Compound; Space group; Functional; Volume [Å³/atom]
Sn2Ru2Th; I4/mmm, no. 139; MS2; 21
Cu3Ru; Cmmm, no. 65; PET-OMat-S (machine-learned potential); 12